| Crystal | Space group | Method | m* of holes parallel to the (001) plane [m₀] | Hole effective mass along the c axis [m₀] |
|---|---|---|---|---|
| tetragonal Cu2CmO4 | I41/a, tetragonal | r²SCAN | 12 | 4.7 |
| rhombohedral GaNpCl4 | R-3m, rhombohedral | r2SCAN+rVV10 | 3.5 | 9.1 |